{"compound": "Ta2NbPd", "space_group": "P4/mmm", "method": "PET-OMat-S (machine-learned potential)", "formation energy [eV/atom]": -0.1}
{"compound": "cubic perovskite SrSiO₃", "system": "ε = -2.4% along [110], all other strain components zero", "method": "HSE06+BSE", "refractive index at 589 nm with excitons": 1.973, "lab value": "unstrained SrSiO3 (monoclinic): refractive index = 1.637 (at 589 nm, larger of two listed indices)"}
{"compound": "Ag1 Au1 Se6 Sr2 Y2", "space_group": "No. 38", "method": "GGA-PBEsol", "formation energy [eV/atom]": -1.5}
{"compound": "C4 F12 P2", "space_group": "No. 2", "method": "rVV10", "formation energy [eV/atom]": -1.4}
{"compound": "Br1 Cd1 Cl2 K1", "space_group": "No. 123", "method": "GGA-PBEsol", "volume [Å³/atom]": 29}
{"compound": "Al4 Cu3 Rh1", "space_group": "No. 123", "method": "MACE-MPA-0 (machine-learned potential)", "remark": "without LO-TO splitting", "highest zone-center phonon frequency [cm-1]": 340}
{"compound": "Se2 Te2 V1 W1", "space_group": "No. 156", "system": "in the TaWSe₂Te₂ lattice", "method": "r²SCAN+rVV10", "remark": "without LO-TO splitting", "highest zone-center phonon frequency [cm-1]": 323}
{"compound": "Mn1 Na2 Sc1 Se4", "space_group": "No. 10", "method": "M06-SX", "net magnetic moment [μB/atom]": 0.5}